{"formula": "dolomite-type Cd₀.₅Mg₀.₅CO₃", "xc": "DFT-r2SCAN", "remark": "without LO-TO splitting", "highest phonon wavenumber at q = 0 (without LO–TO splitting) [cm^-1]": 1435}
{"formula": "orthorhombic La₂PtNiZn₄", "sg": "Amm2", "case": "with the lattice vectors of La₂PtAuZn₄", "xc": "MS0", "electronic density of states near the Fermi level (within about 0.2 eV) [states/eV per atom]": 0.522}